Computed values

Na2Sb4O11 (R-3c), +1% biaxial strain in the (10-10) plane by PET-OMat-S+D3(BJ) (machine-learned potential) → E(ε) − E(0) 1.679 meV/atom, avg. in-plane stress (+ = tension) 2.217 GPa
ilmenite-type ZnSnO3 (R-3), +0.5% biaxial strain in the (0001) plane by PBEsol → E(ε) − E(0) 0.560 meV/atom, avg. in-plane stress (+ = tension) 1.752 GPa
AsGaInSb (Cm, monoclinic), +3% biaxial strain in the (010) plane by PET-OMat-S (machine-learned potential) → E(ε) − E(0) 14.36 meV/atom, avg. in-plane stress (+ = tension) 2.479 GPa
ZnHgSeTe (R3m), -4.5% biaxial strain in the (10-10) plane, other dimensions held by PET-MAD-S 1.6 (machine-learned potential) → E(ε) − E(0) 44.10 meV/atom, avg. in-plane stress (+ = tension) -5.746 GPa
O6Sr2TiZr (I4/m, tetragonal), -0.75% biaxial strain in the (001) plane by MACE-MPA-0 (machine-learned potential) → E(ε) − E(0) 1.304 meV/atom, avg. in-plane stress (+ = tension) -2.110 GPa
Ga2In2PSb3 (R3m, rhombohedral), +1.5% uniaxial strain along [11-20] by LDA (remark: doubtful: it includes the strain energy of another functional's geometry) → E(ε) − E(0) 3.414 meV/atom
trigonal GeSb4Te7, +2% biaxial strain in the (0001) plane by rVV10 → E(ε) − E(0) 5.303 meV/atom, avg. in-plane stress (+ = tension) 1.258 GPa
Ca3SbN (Pm-3m), +2% uniaxial strain along [110], other dimensions held by PET-OMat-S (machine-learned potential) → E(ε) − E(0) 3.333 meV/atom, longitudinal stress in uniaxial tension (+) or compression (−) 2.280 GPa
Ni3Pd4 (R-3m, rhombohedral), +1% biaxial strain in the (0001) plane by MEAM (force field) → E(ε) − E(0) 2.611 meV/atom, avg. in-plane stress (+ = tension) 3.037 GPa
SeTe (P3221, trigonal), -0.8% biaxial strain in the (0001) plane by PET-OMat-S+D3(BJ) (machine-learned potential) → E(ε) − E(0) 0.329 meV/atom, avg. in-plane stress (+ = tension) -0.237 GPa
ordered W0.875Mo0.125 (P-4m2, tetragonal), +1.6% uniaxial strain along [001], other dimensions held by PET-OMAD-S (machine-learned potential) → E(ε) − E(0) 6.552 meV/atom, longitudinal stress in uniaxial tension (+) or compression (−) 8.045 GPa
SiO2 (Pna21), +1.2% uniaxial strain along [001] by non-SCC DFTB (tight binding) → E(ε) − E(0) 0.461 meV/atom, longitudinal stress in uniaxial tension (+) or compression (−) 0.901 GPa
CuPt7 (Fm-3m, cubic), +1% uniaxial strain along [110], other dimensions held by EAM (force field) → E(ε) − E(0) 1.732 meV/atom, longitudinal stress in uniaxial tension (+) or compression (−) 3.771 GPa
Ba2ZrSnO6 (P4/mmm), +1% biaxial strain in the (001) plane, other dimensions held by rigid-ion Morse (force field) → E(ε) − E(0) 3.589 meV/atom, avg. in-plane stress (+ = tension) 3.862 GPa
FePtNi3 (I4mm), +2% biaxial strain in the (001) plane, other dimensions held by PET-OMat-S (machine-learned potential) → E(ε) − E(0) 12.20 meV/atom, avg. in-plane stress (+ = tension) 7.764 GPa
BAs (P63/mmc), -1.5% biaxial strain in the (0001) plane by GFN1-xTB (tight binding) → E(ε) − E(0) 14.28 meV/atom, avg. in-plane stress (+ = tension) -9.355 GPa
O3TiV (R3c, rhombohedral), -2% biaxial strain in the (10-10) plane by PET-OMat-S+D3(BJ) (machine-learned potential) → E(ε) − E(0) 6.892 meV/atom, avg. in-plane stress (+ = tension) -5.201 GPa
Ge9Si5 (R3m), +1.6% biaxial strain in the (0001) plane, other dimensions held by Tersoff (force field) → E(ε) − E(0) 7.067 meV/atom, avg. in-plane stress (+ = tension) 3.157 GPa
Cd3Mg3O8Zn2 (Pmm2, orthorhombic), -1.5% biaxial strain in the (001) plane by MACE-MPA-0 (machine-learned potential) → E(ε) − E(0) 3.796 meV/atom, avg. in-plane stress (+ = tension) -3.630 GPa
C3Ta2Zr (P-3m1, trigonal), +3.6% biaxial strain in the (0001) plane by PET-OMat-S (machine-learned potential) → E(ε) − E(0) 48.10 meV/atom, avg. in-plane stress (+ = tension) 17.47 GPa
monoclinic Nb6C5 (C2/m), -2.4% uniaxial strain along [100] by PET-OMat-S (machine-learned potential) → E(ε) − E(0) 7.612 meV/atom, longitudinal stress in uniaxial tension (+) or compression (−) -8.190 GPa
Ge3Si (P-6m2), +2% uniaxial strain along [0001], other dimensions held by Tersoff (force field) → E(ε) − E(0) 4.545 meV/atom, longitudinal stress in uniaxial tension (+) or compression (−) 3.268 GPa
Zr2SeTe3 (P3m1), +1% biaxial strain in the (0001) plane by LDA → E(ε) − E(0) 1.690 meV/atom, avg. in-plane stress (+ = tension) 1.137 GPa
HfWO5 (Pm), +2.4% uniaxial strain along [001], other dimensions held by PBEsol → E(ε) − E(0) 4.793 meV/atom, longitudinal stress in uniaxial tension (+) or compression (−) 4.606 GPa
HfO9Sr3Ti2 (P4/mmm, tetragonal), -1.6% biaxial strain in the (110) plane by r2SCAN → E(ε) − E(0) 8.195 meV/atom, avg. in-plane stress (+ = tension) -6.417 GPa
Al3AsP2 (C222, orthorhombic), +2.4% biaxial strain in the (001) plane by PBE+D3 → E(ε) − E(0) 8.987 meV/atom, avg. in-plane stress (+ = tension) 2.735 GPa
zinc-blende Si0.5Ge0.5, +1% biaxial strain in the (001) plane, other dimensions held by MACE-MPA-0 (machine-learned potential) → E(ε) − E(0) 2.248 meV/atom, avg. in-plane stress (+ = tension) 1.621 GPa
O3SrTi (Amm2, orthorhombic), +2% biaxial strain in the (010) plane by PBE → E(ε) − E(0) 8.380 meV/atom, avg. in-plane stress (+ = tension) 5.374 GPa
ordered Ge1.5Si1.5N4 (R3, rhombohedral), -0.75% uniaxial strain along [0001] by MACE-MPA-0 (machine-learned potential) → E(ε) − E(0) 0.724 meV/atom, longitudinal stress in uniaxial tension (+) or compression (−) -2.911 GPa
MgZnO2 (R-3m), -0.75% biaxial strain in the (0001) plane by PBEsol → E(ε) − E(0) 1.191 meV/atom, avg. in-plane stress (+ = tension) -2.676 GPa
InGa3Al2N6 (Cm), -1% uniaxial strain along [010] by PET-OMAD-S+D3(BJ) (machine-learned potential) → E(ε) − E(0) 0.904 meV/atom, longitudinal stress in uniaxial tension (+) or compression (−) -2.545 GPa
rock-salt LaN, +1% biaxial strain in the (001) plane by PBEsol → E(ε) − E(0) 2.133 meV/atom, avg. in-plane stress (+ = tension) 2.195 GPa